Computed values

the Al adatom on fcc Al(110), ideal cut | PBEsol + transition-state theory with r2SCAN vibrations (remark: the same calculation in r2SCAN missed its lab check; this ideal face wouldn't be stable in equilibrium) | log10[D$_d$ (cm²/s)] across [$\bar{1}$10] at T = 300 °C: -5.7
the gas-phase dissociative ionization e⁻ + CrOBr → CrO⁺ + Br + 2 e⁻ | r2SCAN-D4//ωB97X-D3(BJ) (remark: not checked against measurements) | thermochemical threshold at 0 K: 12.22 eV
bare (0001) face of ruthenium, reaction Ru(EtCp)2 → C14H17Ru* + H* (by C-H scission; Ru(EtCp)2 = bis(ethylcyclopentadienyl)ruthenium) at a full inhibitor layer of HCOOH (bound by HCOOH → CHO2* + ½ H2; 7.6 per nm²), less one molecule per cell,, 1.57 nm² supercell, gas pressure 10 Pa | transition-state theory on optB88-vdW//r2SCAN+rVV10 (remark: not checked against measurements; an unconfirmed saddle; assumes that the H is carried off; with estimated vibrations) | log10 of the net rate per site in s⁻¹ at 150 °C, ignoring competing reactions: -7.1 | log10 of the net rate per site in s⁻¹ at 250 °C, ignoring competing reactions: -6.1 | log10 of the net rate per site in s⁻¹ at 350 °C, ignoring competing reactions: -5.4
ZrCuSn (Pnma), r2SCAN-relaxed structure, b < a < c | LAK + Boltzmann transport with a constant mean free path (remark: the same calculation in r2SCAN missed its lab check; so anisotropic that a polycrystal's value can lie far from the mean) | weak-field ordinary Hall coefficient at 295 K with the magnetic field along the a axis: 15.2 ×10⁻¹⁰ m³/C | ordinary low-field Hall coefficient R$_H$ for B ∥ b at 295 K (negative for electrons): 4.31 ×10⁻¹⁰ m³/C | ordinary part of the weak-field Hall coefficient at 295 K for H//c (R$_H$ < 0 if electron-like): -2.39 ×10⁻¹⁰ m³/C | ordinary ⟨R$_H$⟩ (295 K, B → 0, orientation average): 5.70 ×10⁻¹⁰ m³/C
diamond cubic Si (Fd-3m), Al on Si's site next to interstitial O, charge -1, atom: Al with 1 O at 1.69 Å and 3 Si at 2.40 Å, part of the defect | PBEsol ΔSCF on r2SCAN geometries (remark: such values missed their lab check, which had only other elements; one k-point can split like atoms by about 0.3 eV) | ΔE$_B$(Al 2p) relative to Al_Si (q = -1): 0.08 eV
the reaction MoF6(g) + 3 CH3OH(g) → Mo(s) + 3 HCHO(g) + 6 HF(g) | rev-vdW-DF2 (remark: this method missed its lab check, putting depositions too far uphill) | reaction energy without zero-point or thermal corrections: 4.93 eV | reaction free energy at 200 °C with each gas at 1 bar: 1.15 eV | reaction free energy at 300 °C with each gas at 1 bar: 0.46 eV | reaction free energy at 400 °C with each gas at 1 bar: -0.24 eV
gas-phase dissociative ionization e⁻ + InH(OEt) → InH⁺ + OEt + 2 e⁻ | r2SCAN-D4//ωB97X-D3(BJ) (remark: not checked against measurements; a structure keeps a stray imaginary mode) | thermochemical threshold at 0 K: 9.75 eV
Si-Cl hydrolysis (aq., HF-assisted, Si(SiH$_3$)$_3$-Cl cluster for post-halogen-etch Si), extra explicit waters: 3, etchant: 1 M, mechanism: associative | LC-ωPBE-D3(BJ)/SMD//B3LYP-D4 (remark: this method missed its lab check; the change with temperature is unreliable; the vibrations don't confirm a saddle) | log10 of the Eyring rate constant per bond (s⁻¹) at 80 °C and 1 M etchant: 5.8